{"compound": "bare (100)-oriented copper surface", "system": "ordered monolayer of the thiol C6H5F9S (R-SH → RS* + ½ H2, R = 1H,1H,2H,2H-perfluorohexyl)", "method": "r2SCAN+rVV10 on rev-vdW-DF2 geometries", "remark": "not checked against measurements; without the metal adatoms that real thiolates bind; a small difference, which magnifies errors", "ΔE per added molecule (2.25 → 2.63 molecules/nm², ΔE < 0 favorable) [eV]": -2.1, "ΔE per added molecule (2.63 → 3.16 molecules/nm², ΔE < 0 favorable) [eV]": -2.0}
{"compound": "Si3N4 (amorphous, surface NH2: 4.3 nm⁻², surface NH: 4.3 nm⁻²)", "system": "etch step (*N)SiF3 + HF(g) → *NH + SiF4(g) (HF breaking the last Si-N back bond, with a neighbouring group of the surface as the proton's relay; once the site has reacted with 2 HF), at the Si that starts bonded to F at 1.58, F at 1.58, F at 1.58 and N at 1.67 Å, whose 1.67 Å bond breaks, 1.16 nm² cell", "method": "RPBE//r2SCAN+rVV10", "remark": "r2SCAN+rVV10 missed its lab check on barriers; a higher saddle may lie on the way; its edge-sharing tetrahedra may be unusually reactive; one patch of a glass that a learned potential made; one site of one small amorphous model; the surface is metastable, as it has a lower form", "E_act (from an intermediate) [eV]": 2.50, "energy of the transition state with respect to the infinitely separated reactants [eV]": 1.97}